DFT results

Task: estimate the DFT-PBE result for SnCd2Se3 (I4/mmm, No. 139) (biaxially strained by +2.4% in the (100) plane, cell otherwise fixed).
Answer: density of electronic states g(E) within roughly 0.2 eV on either side of the Fermi level 0.189 states/eV per atom and avg. in-plane stress (+ = tension) 2.703 GPa

Q: What does DFT-PBEsol give for MgCdZnTe3 (P3m1)?
A: The CBM effective mass is 0.09 m₀.

Q: What does DFT-PBEsol give for MnCr2O4 (F-43m, No. 216)?
A: The crystal density is 5.055 g/cc, the average nearest-neighbour interatomic distance is 1.989 Å, the lattice parameter along the a axis is 8.368 Å and the average distance from the Cr site to its 6 nearest neighbors is 1.988 Å.
In experiments on MnCr2O4 (Fd-3m), the density is 4870 kg/m³.

Task: estimate the PET-MAD-S 1.6 (machine-learned potential) result for In2Sb2Se3Te3 (Imm2, No. 44) (-2% uniaxial strain parallel to [001]).
Answer: strain energy 1.327 meV/atom and σ_uniaxial (tensile > 0) -0.734 GPa

Q: What does DFT-r2SCAN give for ZrSiC2 (P63mc, No. 186)?
A: The mean atomic volume is 13.3 Å3/atom.

Q: What does DFT-PBE give for Ge2TeSe (P4/mmm) (remark: doubtful: it includes the strain energy of another functional's geometry)?
A: The ΔE_f is -0.12 eV atom⁻¹.

Task: estimate the DFT-PBEsol result for Ruddlesden-Popper Sr2MoO4 (external pressure of 8 GPa).
Answer: density of electronic states g(E) within roughly 0.2 eV on either side of the Fermi level 0.328 states/eV per atom

Task: estimate the GW (G0W0 from PBE) result for LaYO3 (P3m1).
Answer: calculated minimum vertical band gap 6.110 eV

Task: estimate the MACE-MPA-0 (machine-learned potential) result for MoPd2Co3Si3 (Amm2, No. 38).
Answer: K_0 207 GPa

Q: What does EAM (force field) give for TiFe3Co2 (Cmmm, No. 65)?
A: The K_0 is 169 GPa.

Q: What does DFT-PBE give for Cd3ZnS3Se (P3m1, No. 156)?
A: The crystal density is 4.706 g/cc, the average nearest-neighbour interatomic distance is 2.505 Å, the lattice parameter along the a axis is 4.159 Å, the c-axis length is 13.61 Å and the average distance from the Zn site to its 4 nearest neighbors is 2.485 Å.

Task: estimate the DFT-PBE result for Ba2MnNiO6 (P4/mmm) (+1% uniaxial strain along [110]).
Answer: lattice parameter along the a axis 3.949 Å, c-axis length 8.007 Å, crystal density 6.441 g/cc, average nearest-neighbour interatomic distance 2.115 Å, shortest O nearest-neighbour distance 1.903 Å and maximum distance from O to its first-shell neighbors 1.974 Å